{"formula": "hydroxylated m-ZrO2(-111) slab carrying 4.5 bridging OH per nm²", "case": "MoO2Br2 adsorbed, 1.33 nm² cell", "xc": "rev-vdW-DF2//r²SCAN+rVV10", "remark": "not checked against measurements; includes a rearrangement of the surface; the adsorbed molecule has a nearly broken bond", "ΔE_ads for the molecularly adsorbed state (negative = stable) [eV]": -2.19}
{"formula": "c-boron nitride", "case": "substitutional carbon impurity at the boron site, charge 0, spin 1/2, about C3v symmetry, nucleus: N with 1 C at 1.46 Å and 3 B at 1.56 to 1.60 Å, 1.46 Å from the atom with the most spin, mean of 3 alike", "xc": "HSE06", "remark": "this charge is never the stable one", "¹⁴N isotropic hyperfine coupling constant [MHz]": -4.86, "nitrogen-14 anisotropic hyperfine parameter (A∥ − a)/2 [MHz]": 0.92, "CQ(¹⁴N) [MHz]": 2.33, "quadrupole asymmetry parameter": 0.08, "net spin within the atom's Voronoi cell [electrons]": 0.004, "site-projected net spin of s character (PAW sphere) [electrons]": -0.002}
{"formula": "the reaction Zn(C2H5)* → Zn* + C2H5* on Ir(111)", "xc": "rev-vdW-DF2", "remark": "this method puts whole depositions too far uphill", "reaction energy for separately adsorbed reactants and products [eV]": -0.23}
{"formula": "bare TiN(100)", "case": "tricarbonyl(1,3-cyclohexadiene)ruthenium adsorbed, 1.16 nm² cell", "xc": "transition-state theory on rev-vdW-DF2//r²SCAN+rVV10", "remark": "not checked against measurements", "Arrhenius desorption activation energy of the intact molecule at 250 °C [eV]": 1.05, "log10[k_des,mol (s⁻¹)] at 150 °C": 7.8, "log10[k_des,mol (s⁻¹)] at 250 °C": 10.2, "log10[k_des,mol (s⁻¹)] at 350 °C": 11.8, "log10[k_des,mol (s⁻¹)] at 450 °C": 13.0}
{"formula": "zinc-blende GeSi", "sg": "F-43m", "case": "Cr on Si's site, ordered model, neutral, 2 unpaired electrons", "xc": "r2SCAN", "chromium–germanium distance for the 4 closest germanium neighbors [angstrom]": 2.45, "Cr–Ge bond-stretching stiffness for each of the 4 Ge atoms closest to Cr [eV/Å²]": 6.9}
{"formula": "niobium trialuminide", "sg": "I4/mmm", "case": "substitutional magnesium impurity at the aluminum site, the 2b Al site, D022 structure", "xc": "r2SCAN", "remark": "not checked against measurements", "formation energy above that of the most favorable Mg site, at the Al-rich extreme where the formation energy of a native defect falls to zero [eV]": 1.22, "formation energy above that of the most favorable Mg site, at the Nb-rich extreme where the formation energy of a native defect falls to zero [eV]": 0.00, "relative formation energy of Mg (most stable site = 0) at chemical potentials midway between the two limits [eV]": 0.00}
{"formula": "gaseous hafnium tetrafluoride (HfF4)", "case": "Hf atom (bonded to 4 F), isolated molecule", "xc": "r²SCAN ΔSCF on r²SCAN+rVV10 geometries", "remark": "its lab check passed, but lacked some of these elements; less sure for a transition metal in a compound", "ΔBE(Hf 4f7/2) vs. gas-phase HfCl4 (reference Hf bonded to 4 Cl) [eV]": 0.94, "initial-state contribution to the hafnium 4f7/2 chemical shift from hafnium with 4 bonded chlorine neighbours in HfCl4 vapour [eV]": -0.47, "electronic relaxation part of the hafnium 4f7/2 XPS shift, referenced to Hf attached to 4 Cl in HfCl4 vapour [eV]": 1.41}
{"formula": "isolated Cu adatom on Cu(111) with 0.25 ML of Zr substituted into the surface layer", "xc": "RPBE", "remark": "not checked against measurements; the added element's arrangement is assumed", "hopping diffusion barrier E_hop along the lowest-barrier direction [eV]": 0.521, "Ea (exchange mechanism, adatom with surface atom) [eV]": 0.514}
{"formula": "a single Ru adatom on two layers of pseudomorphic Pt on Ru(0001)", "xc": "PBEsol", "remark": "the same calculation in r2SCAN+rVV10 missed its lab check on metal adatoms; the adatom is metastable, as it's lower once it enters or rearranges the surface; the added element's arrangement is assumed", "E_ads (vs. isolated atom, negative = bound) [eV]": -5.022}
{"formula": "uncovered (111) face of In2O3 in its bixbyite form", "case": "surface In atom (bonded to 5 O, and to Cl of the adsorbate; 1.2 Å below the adsorbate-free surface's top heavy atom) beside the adsorbed product of the step MoO2Cl2 → MoO2Cl* + Cl*, coverage 0.56 per nm²", "xc": "HSE06 ΔSCF on r²SCAN+rVV10 geometries", "remark": "its lab check passed, but had no case like this; its calibration, in a metal, may not carry over; the product may have lower forms", "In 3d5/2 binding energy (referenced to the vacuum level of the adsorbate-free surface, calibrated to one measured line) [eV]": 449.74}
{"formula": "2H-tungsten disulphide", "sg": "P6_3/mmc", "case": "substitutional barium impurity at the tungsten site", "xc": "DD-RSH-CAM", "remark": "not converged with the cell's size; unreliable, as a larger cell changes the relaxation energy greatly", "mean energy of the phonons coupled to hole capture by a centre of charge -2 [meV]": 17}
{"formula": "amorphous In-Ga-Zn oxide (In:Ga:Zn = 2:1:1)", "case": "O atom (bonded to 1 In, 1 Ga and 1 Zn; 3.16 Å from the defect) at interstitial H (charge -1; as H on metal; nearest metals In at 1.9 Å, In at 1.9 Å, In at 2.9 Å, Zn at 3.3 Å and Ga at 3.4 Å)", "xc": "r2SCAN", "remark": "not checked against measurements; a learned potential made the glass; usually not the lowest form at this charge; without the cell's charged background, about 0.2 eV higher per unit of positive charge; with the core hole its sign may differ", "initial-state ΔBE(O 1s) vs. the O mean in the defect-free film [eV]": -0.48, "O 1s binding energy shift in the initial-state approximation, relative to the same atom without the defect [eV]": -0.01}
{"formula": "the reaction NH* → H* + N* on Co/Si-terminated CoSi(100)", "xc": "r²SCAN+rVV10//rev-vdW-DF2", "remark": "the same calculation in rev-vdW-DF2 missed its lab check; the slab's lower magnetic state isn't used", "energy barrier for the surface reaction from the adsorbed initial state [eV]": 1.45}
{"formula": "a free-standing (011) film of 6 cation layers cut from polar orthorhombic (Pca21) Hf0.5Zr0.5O2", "case": "polar axis c, Hf and Zr in alternate planes, with 3 H2O taken up on each face and 1 × (H⁺ taken off on the positive face and H⁺ added on the negative face) per 37 Å² cell", "xc": "r²SCAN+rVV10", "remark": "not checked against measurements", "in-plane surface stress τ in the direction of the 5.25 Å cell vector (positive in tension) [N/m]": -0.71, "surface stress ⊥ 5.25 Å cell edge (+ tensile, − compressive) [N/m]": 1.16, "abs. shear surface stress (along the 5.25 Å cell axis) [N/m]": 0.00}
{"formula": "gas-phase dissociative ionization e⁻ + SiH2(SiMe3) → SiH2 + SiMe3⁺ + 2 e⁻", "xc": "B2GP-PLYP-D3(BJ)//ωB97X-D3(BJ)", "remark": "not checked against measurements", "0 K thermochemical limit for the reaction [eV]": 8.76}
{"formula": "gas-phase reaction YCl3(NCMe) → YCl3 + MeCN", "case": "NCMe: acetonitrile", "xc": "r²SCAN-D4//PBE0-D3(BJ)", "remark": "not checked against measurements", "bond dissociation enthalpy (BDE) at 298 K [kJ mol⁻¹]": 127.9}
{"formula": "monoclinic gallia", "case": "substitutional lithium impurity at the gallium site, on the Ga site with 4 O neighbours at a mean 1.84 Å, net spin 3 μB at charge +1 and 2 μB at charge 0, in a metastable form at charge 0", "xc": "DD-r²SCAN", "remark": "the spin is unsure; the host also self-traps holes; such barriers missed their lab check, and real ones can be far lower", "activation barrier for capture of a hole at charge 0, Marcus model [eV]": 0.06}
{"formula": "cobalt monoaluminide", "sg": "Pm-3m", "case": "freestanding 1.2-nm-thick (110)-oriented thin film, 6 atomic layers, with 8.9 F atoms/nm² adsorbed in an ordered layer on the top face, 300 K, current along [001]", "xc": "RPBE on rescaled PBEsol geometries", "remark": "not checked against measurements", "width-normalized ballistic conductance at ΔEF = -0.2 eV [G₀/nm]": 11.7, "width-normalized ballistic conductance at ΔEF = -0.1 eV [G₀/nm]": 10.7, "width-normalized ballistic conductance at ΔEF = +0.1 eV [G₀/nm]": 7.68, "width-normalized ballistic conductance at ΔEF = +0.2 eV [G₀/nm]": 7.02}
{"formula": "bare amorphous InGaZnO4 substrate", "case": "O atom (bonded to C, and to Zn of the surface) of intact adsorbed Mo(CO)6, coverage 0.86 per nm²", "xc": "PBEsol ΔSCF on r²SCAN+rVV10 geometries", "remark": "not checked against measurements; one small patch, and a learned potential made the glass", "core-level O 1s binding-energy shift (relative to O bonded to C in gaseous hexacarbonylmolybdenum) [eV]": -0.19}
{"formula": "hydroxylated low-cristobalite SiO2(101) with 4.9 non-geminal silanols per nm²", "case": "etch step (*O)2(*S)SiF + HF(g) + NH3(g) → (*O)(*S)SiF2 + *OH + NH3(g) (HF breaking the Si-O back bond, with NH3 as the proton's relay; S in place of one of the site's O neighbours), 1.63 nm² cell", "xc": "r²SCAN+rVV10", "remark": "the saddle covers only a later part of the step", "Bader charge on the reacting O atom in the transition state [e]": -1.52, "Bader charge on the reacting Si atom in the transition state [e]": 3.24, "Bader charge on the reacting F atom in the transition state [e]": -0.87, "Bader charge on the reacting N atom in the transition state [e]": -1.10}
{"formula": "monoclinic hafnium dioxide", "case": "substitutional nickel impurity at the hafnium site, charge -2, spin 1, about C1 symmetry, nucleus: O with 3 Hf at 2.10 to 2.18 Å and 1 Ni at 2.29 Å, 2.29 Å from the atom with the most spin", "xc": "DD-PBE0 on HSE06 geometries", "¹⁷O A_iso [MHz]": -11.4, "¹⁷O axial hyperfine parameter b with A∥ = a + 2b [MHz]": -2.58, "¹⁷O quadrupolar coupling constant CQ [MHz]": -0.76, "net spin within the atom's Voronoi cell [electrons]": 0.022}
{"formula": "cyclo[C(CH2)CCCHCH] adsorbed on Sc/Si-terminated ScSi(010) (axes c < a < b)", "xc": "r²SCAN+rVV10//rev-vdW-DF2", "remark": "the same calculation in rev-vdW-DF2 missed its lab check", "formation energy relative to CH4(g) and H2(g) [eV]": 7.05}
{"formula": "Pca2₁ HfO2 with 12.5% Ti on the cation sites", "case": "(001) film at 0% biaxial strain, one quasi-random Hf28Ti4O64 cell", "xc": "LDA", "remark": "not checked against measurements", "εr^S (static, mean)": 24.5, "out-of-plane static dielectric constant at fixed strain": 24.1, "⟨ε∞⟩": 5.48, "κ along the long axis a (static, fixed strain)": 22.0, "clamped static relative permittivity along b": 27.4, "static dielectric constant along the polar c axis at fixed strain": 24.1}
{"formula": "Cl-terminated Si(110)", "case": "reaction SiH4(g) + Cl* → H* + SiH3Cl(g) (exchange with a surface group; the two bonds swap partners) at a surface Si atom, 1.25 nm² cell", "xc": "HSE06-D3(BJ)//r²SCAN+rVV10", "remark": "not checked against measurements; includes the strain of a crowded layer", "Ea (relative to the adsorbed state) [eV]": 2.23, "apparent activation energy (TS relative to the separated reactants) [eV]": 2.03, "reverse barrier from the adsorbed products [eV]": 2.74, "overall kinetic barrier for reaction and desorption (largest cumulative climb between any state and a later one) [eV]": 2.23}